First-principles data

[DFT-PBEsol] TiTaSi4 (#22), +1% (010) biaxial strain: density of states within about 0.2 eV of the Fermi energy = 0.268 states/eV per atom, E_strain = 4.083 meV per atom, mean in-plane stress (negative in compression) = 4.784 GPa
[DFT-PBEsol] Ti2Sn (#194), +1% biaxial strain parallel to (0001), zero out-of-plane strain (remark: doubtful): density of states within about 0.2 eV of the Fermi energy = 0.640 states/eV per atom
[DFT-PBE] VWN2 (#44), +1.6% axial strain in the [001] direction: density of states within about 0.2 eV of the Fermi energy = 0.539 states/eV per atom, mean magnitude of the group velocity on the Fermi surface = 3.725 10⁵ m/s, E_strain = 4.239 meV per atom, uniaxial stress σ (positive in tension) = 8.949 GPa
[WC] WHfO4 (#65), +2.4% (001) biaxial strain: density of states within about 0.2 eV of the Fermi energy = 0.701 states/eV per atom